First-principles data

clean (111) facet of Pt, reaction Ru(tmm)(CO)3 → C7H5O3Ru* + H* (by C-H scission; Ru(tmm)(CO)3 = tricarbonyl(trimethylenemethane)ruthenium) at a full inhibitor layer of butanal (bound by butanal → C4H7O* + ½ H2; 5.4 per nm²), slab cell with a surface area of 1.67 nm² by r2SCAN+rVV10 (remark: not checked against measurements; a higher saddle may lie on the way; an unconfirmed saddle; the inhibitors move aside, over an unknown barrier; the reference layer relaxed to a lower form) → E_TS relative to the separated reactants 2.65 eV, activation barrier from the adsorbed state 3.05 eV, change in transition-state energy due to the inhibitor (inhibited − uninhibited, most favorable site on each) 5.68 eV
W(110)-(2×1)-O (0.5 ML, threefold hollow sites), reaction Hf(NMe2)4 → Hf(NMe2)3* + NMe2* (Hf(NMe2)4 = tetrakis(dimethylamido)hafnium) at a full inhibitor layer of aniline (bound by aniline → C6H6N* + ½ H2; 3.5 per nm²), slab cell with a surface area of 1.70 nm² by optB88-vdW//r2SCAN+rVV10 (remark: not checked against measurements; from a constrained structure, not a true saddle; the inhibitors move aside, over an unknown barrier) → E_TS relative to the separated reactants 1.63 eV, activation barrier from the adsorbed state 2.43 eV
TiN(111), with a full layer of O in the places of the next N, and H on one O in three, carrying the product of O-H* + CoCp(CO)2 → O-Co(CO)2* + CpH, reaction Co(CO)2* + H2 → CoH(CO)2* + H* (with that H on an atom that held the fragment), 0.93 nm² cell by RPBE//r2SCAN+rVV10 (remark: not checked against measurements; the precursor's own reaction is doubtful) → E_TS relative to the separated reactants 0.44 eV, energy of the adsorbed products relative to the separated reactants 0.40 eV
clean (0001) facet of Co, reaction Ru(EtCp)2 → Ru(EtCp)* + EtCp* (Ru(EtCp)2 = bis(ethylcyclopentadienyl)ruthenium) at a full inhibitor layer of trimethoxy(propyl)silane (bound by Si(nPr)(OMe)3 → SiC6H15O3* + ½ H2; 1.4 per nm²), slab cell with a surface area of 1.47 nm² by rev-vdW-DF2//r2SCAN+rVV10 (remark: not checked against measurements; from a constrained structure, not a true saddle) → E_TS relative to the separated reactants 0.27 eV, activation barrier from the adsorbed state 1.05 eV, change in transition-state energy due to the inhibitor (inhibited − uninhibited, most favorable site on each) 0.66 eV